First-principles data

1. decomposition of surface-bound Al(CH₃)₃Cl to surface-bound Al(CH₃)₂Cl and CH₃ on aluminum-terminated Al₃Ta(110): rev-vdW-DF2 (remark: an earlier saddle may be higher) length of the breaking Al-C bond in the transition state 3.38 angstrom, modulus of the imaginary harmonic frequency of the transition structure on a rigid slab 48 cm-1, net adsorbate charge at the transition state from Bader analysis -0.83 e, ΔZPE‡ (forward) 0.00 eV
2. InGaZnO₄ quenched into the amorphous state at 3 K ps⁻¹, Ga atom (bonded to 5 O; to 4 O without the defect; 3.71 Å from the defect) at an O vacancy holding two H (charge 0; as two H on metals; the missing O was bonded to 2 In and 1 Zn; nearest metals In at 2.0 Å, In at 2.1 Å, Zn at 2.2 Å, Ga at 2.9 Å and Zn at 3.3 Å): LAK on r²SCAN geometries (remark: such values missed their lab check; a learned potential made the glass) quadrupole interaction constant C_Q of the ⁷¹Ga nucleus -17.2 MHz
3. (101) surface of α-cristobalite SiO₂ with 4.9 Q³ silanols/nm², band of the O-H stretch of weakly hydrogen-bonded OH bonded to Si (the higher in wavenumber of 2 such; one mode per cell) at the reacting site before the step O-MoCl4* + H2O → O-MoCl3(OH)* + HCl (earlier: MoCl5 binds at O-H and loses Cl as HCl), 1.6 nm² cell: rev-vdW-DF2 (remark: not checked against measurements) infrared band strength per cell for out-of-plane polarisation 5.8 km/mol
4. incoming H atom adsorbed on Ir(111) with 7.8 NH per nm² already on the surface, 1.03 nm² cell: rev-vdW-DF2 (remark: this method missed its lab check on clean surfaces) formation energy E_f with respect to gaseous H₂ -0.50 eV, ΔE_ads relative to the clean surface (positive = weaker adsorption) 0.00 eV
5. SiH₃ + NC₄H₈ dissociation channel of the isolated SiH₃(NC₄H₈) molecule, ligand: pyrrolidino: ωB97M-V//ωB97X-D3(BJ) (remark: not checked against measurements) BDE at 0 K 3.80 eV
6. C on Si's site with added H near the interface of HfO2/SiO2 on Si0.75Ge0.25(001) strained to Si, 3.1 Å into the Si0.75Ge0.25 from interface 1, the upper (001) face of Si0.75Ge0.25 against SiO2: HSE06 (remark: one site in one model; not checked against measurements) dissociation energy for release of a free H atom, defect charge q = 0 in both initial and final states 2.09 eV, H binding energy Eb (free-atom reference, EF at the Si₀.₇₅Ge₀.₂₅ VBM, positive = bound) 2.09 eV, Eb vs. free H atom (EF = Ev + Eg/2 in Si₀.₇₅Ge₀.₂₅, > 0 if bound) 2.09 eV, H binding energy Eb (free-atom reference, positive if bound, EF at the Si₀.₇₅Ge₀.₂₅ CBM) 2.32 eV
7. hydrogen interstitial (H_i) in amorphous In-Zn oxide with In:Zn = 1:1, mean over sites: HSE06 (relaxed in HSE06) + transition-state theory with r²SCAN prefactors (remark: a learned potential made the glass; not checked against measurements; in r2SCAN it would probably ionise first at some sites; a larger cell would probably lower r2SCAN's barrier at some sites) log10 of the jump rate in Hz at 100 °C, lowest-barrier H hop between metal neighbours, charge state -1 2.2, log10 of the jump rate in Hz at 250 °C, lowest-barrier H hop between metal neighbours, charge state -1 5.3, log10 of the jump rate in Hz at 400 °C, lowest-barrier H hop between metal neighbours, charge state -1 7.0
8. amorphous phase of In-Ga-Zn-O with 2:1:1 cation stoichiometry, O atom (bonded to 2 In, 1 Ga and 1 Zn; 3.98 Å from the defect) at interstitial H (charge -1; as a hydroxyl; nearest metals In at 2.5 Å, Zn at 2.6 Å, Ga at 2.6 Å, In at 2.6 Å and In at 3.0 Å): r2SCAN (remark: not checked against measurements; a learned potential made the glass; it may ionize in a larger cell; metals trap two of the electrons, and in HSE06 such forms are almost never as stable as charge +1; includes a lasting rearrangement of the glass; without the cell's charged background, about 0.2 eV higher per unit of positive charge; with the core hole its sign may differ) O 1s BE shift (initial state only) vs. mean O BE of the defect-free film -0.03 eV, initial-state ΔBE(O 1s) vs. the same atom without the defect -0.09 eV
9. ZB gallium monoarsenide, nearest-neighbor Vac(Ga)–O(As) pair, charge 0, spin 1, about Cs symmetry, nucleus: As with 4 Ga at 2.45 to 2.49 Å, 6.77 Å from the atom with the most spin, mean of 2 alike: r²SCAN on HSE06 geometries (remark: the isotropic part lacks core polarization; in a test radical the isotropic part was over 25% off the all-electron value) ⁷⁵As isotropic hyperfine coupling constant a_iso 13.9 MHz, axial hyperfine interaction parameter b for ⁷⁵As (where A∥ = a + 2b) 5.58 MHz
10. one H2 molecule on free-standing monolayer 1H-WSe2 with two Se vacancies, one in each face and as close as they can be: r²SCAN+rVV10 (remark: r2SCAN+rVV10 missed its lab check on the few such cases measured; one such state, which may not be the lowest) energy relative to the free gas (dissociated and chemisorbed) -0.45 eV
11. amorphous phase of In-Ga-Zn-O with 3:1:2 cation stoichiometry, O atom (bonded to 3 In and 1 Zn; 2.72 Å from the defect) at interstitial H (charge -1; as a hydroxyl; nearest metals Zn at 2.4 Å, Zn at 2.4 Å, Zn at 2.5 Å, In at 2.8 Å and In at 2.9 Å): LAK on r²SCAN geometries (remark: such values missed their lab check; a learned potential made the glass; metals trap two of the electrons, and in HSE06 such forms are almost never as stable as charge +1) ¹⁷O quadrupolar coupling constant C_Q 1.92 MHz
12. face-centered cubic gold, Sc(Au) center: r2SCAN (remark: the same calculation in PBEsol missed its lab check) isotropic elastic dipole (positive for lattice expansion) 1.7 eV